According to LAK on r2SCAN geometries, an O atom (bonded to 1 In, 1 Ga and 1 Zn; 3.31 Å from the defect) at an O vacancy (charge +2; the missing O was bonded to 2 In, 1 Ga and 1 Zn; nearest metals Ga at 2.1 Å, In at 2.2 Å, In at 2.7 Å, Zn at 2.9 Å and Ga at 3.1 Å) in amorphous InGaZnO4 with a low mass density of 4.75 g cm⁻³ (remark: such values missed their lab check; a learned potential made the glass; includes a lasting rearrangement of the glass) has a nuclear quadrupole coupling constant C_Q of ¹⁷O of 6.49 MHz.